Calculated properties

| compound | case | theory | remark | reaction threshold energy from thermochemistry at 0 K [eV] |
|---|---|---|---|---|
| gas-phase ion-pair formation e⁻ + Si(OH)2(OMe)2 → Si(OH)2(OMe)⁺ + OCH3⁻ + e⁻ | - | CCSD(T)//ωB97X-D3(BJ) | not checked against measurements | 10.32 |
| the gas-phase dissociative electron attachment e⁻ + SbEt3 → SbEt2 + C2H5⁻ | - | CCSD(T)//ωB97X-D3(BJ) | not checked against measurements | 2.60 |
| the gas-phase dissociative ionization e⁻ + TeMeCl → TeCl + CH3⁺ + 2 e⁻ | - | r²SCAN-D4//ωB97X-D3(BJ) | not checked against measurements | 12.19 |
| gas-phase dissociative electron attachment e⁻ + Si(CH2Ph)F3 → Si(CH2Ph)F2 + F⁻ | - | r²SCAN-D4//ωB97X-D3(BJ) | not checked against measurements | 3.55 |
| the gas-phase ion-pair formation e⁻ + HfBr(NMe2)2 → HfBr(NMe2)⁺ + NMe2⁻ + e⁻ | - | r²SCAN-D4//ωB97X-D3(BJ) | not checked against measurements | 9.89 |
| gas-phase dissociative electron attachment e⁻ + Zn(OSiMe3)2 → Zn(OSiMe3)⁻ + OSiMe3 | - | B2GP-PLYP-D3(BJ)//ωB97X-D3(BJ) | not checked against measurements | 2.62 |
| the gas-phase dissociative electron attachment e⁻ + SnMe3(acac) → SnMe3 + acac⁻ | acac: acetylacetonato | B2GP-PLYP-D3(BJ)//ωB97X-D3(BJ) | not checked against measurements | 0.58 |
| the gas-phase dissociative ionization e⁻ + HfCp(NMe2)3 → HfCp(NMe2)2⁺ + NMe2 + 2 e⁻ | - | B2GP-PLYP-D3(BJ)//ωB97X-D3(BJ) | not checked against measurements | 9.15 |
| gas-phase dissociative electron attachment e⁻ + SiCl(NMe2) → SiCl + NMe2⁻ | - | CCSD(T)//ωB97X-D3(BJ) | not checked against measurements | 3.58 |
| the gas-phase dissociative electron attachment e⁻ + SiF3(SH) → SiF2(SH)⁻ + F | - | ωB97M-V//ωB97X-D3(BJ) | not checked against measurements | 4.43 |
| gas-phase dissociative electron attachment e⁻ + AlH(OiPr) → AlH⁻ + OiPr | - | CCSD(T)//ωB97X-D3(BJ) | not checked against measurements | 3.32 |
| the gas-phase ion-pair formation e⁻ + AlMe3(C2H4) → AlMe3⁻ + C2H4⁺ + e⁻ | - | B2GP-PLYP-D3(BJ)//ωB97X-D3(BJ) | not checked against measurements | 10.67 |
| gas-phase ion-pair formation e⁻ + HfEt(NMe2)2 → HfEt(NMe2)⁺ (rearranged) + NMe2⁻ + e⁻ | - | ωB97M-V//ωB97X-D3(BJ) | not checked against measurements | 9.22 |
| the gas-phase dissociative electron attachment e⁻ + SiH3Cl → SiH2Cl + H⁻ | - | ωB97M-V//ωB97X-D3(BJ) | not checked against measurements | 3.15 |
| the gas-phase dissociative ionization e⁻ + PbOF → PbO + F⁺ + 2 e⁻ | - | ωB97M-V//ωB97X-D3(BJ) | not checked against measurements; unsure, as CCSD(T) disagrees | 20.38 |
| the gas-phase ion-pair formation e⁻ + Hf(NH2)(NMe2) → Hf(NMe2)⁺ + NH2⁻ + e⁻ | - | ωB97M-V//ωB97X-D3(BJ) | not checked against measurements | 9.64 |
| gas-phase dissociative electron attachment e⁻ + SnH2(OMe)2 → SnH2(OMe)⁻ + OCH3 | - | ωB97M-V//ωB97X-D3(BJ) | not checked against measurements | 1.10 |
| the gas-phase dissociative electron attachment e⁻ + ZnCl(StBu) → Zn(StBu) + Cl⁻ | - | r²SCAN-D4//ωB97X-D3(BJ) | not checked against measurements | 0.91 |
| gas-phase dissociative electron attachment e⁻ + CH2Ph → C7H6 (SMILES [CH]c1ccccc1) + H⁻ | parent molecule: benzyl radical | B2GP-PLYP-D3(BJ)//ωB97X-D3(BJ) | not checked against measurements; spin-contaminated; a ground state's spin is unsure | 4.15 |
| process e⁻ + InCl2(OH) → InCl2 + OH⁻ (dissociative attachment, gas phase) | - | ωB97M-V//ωB97X-D3(BJ) | not checked against measurements | 1.77 |
| gas-phase electron-impact dissociative ionization SiF3(NH2) + e⁻ → NH2⁺ + SiF3 + 2e⁻ | - | B2GP-PLYP-D3(BJ)//ωB97X-D3(BJ) | not checked against measurements | 16.11 |
| CBr2I + F⁻ channel of DEA to gaseous CFBr2I | - | PBE0-D3(BJ)//ωB97X-D3(BJ) | not checked against measurements | 0.99 |
| fragmentation of a free RhH molecule into Rh⁺ + H⁻ by inelastic electron scattering | - | PBE0-D3(BJ)//ωB97X-D3(BJ) | not checked against measurements; an atom's spin-orbit lowering may be too small | 9.74 |
| SiH + O⁻ channel of DEA to gaseous Si(O)H | - | CCSD(T)//ωB97X-D3(BJ) | not checked against measurements | 4.57 |